DFT results

* CrPdOSe (Pm): PET-OMat-S (machine-learned potential) (remark: doubtful: it relaxed to a cell whose proportions differ from the given one's by over 8%) shear modulus (Hill average) 52.81 GPa, Young's modulus (Hill average) 134.1 GPa, Poisson's ratio (Hill average) 0.269, longitudinal speed of sound in a polycrystal 5.041 km/s, transverse speed of sound in a polycrystal 2.833 km/s, elastic Debye temperature 372.6 K
* rhombohedral GaAlS3 (No. 148): SevenNet-l3i5 (machine-learned potential) shear modulus (Hill average) 27.38 GPa, Young's modulus (Hill average) 74.57 GPa, elastic constant C11 152.6 GPa, elastic constant C12 77.69 GPa, elastic constant C13 49.92 GPa, elastic constant C33 151.8 GPa